r2SCAN meta-GGA gives Ba3CrO5 (I4/mcm) a formation energy of -2.79 eV/atom.
r2SCAN meta-GGA predicts that Zr7TiTa8C16 (P-1) has a formation energy of -0.89 eV/atom.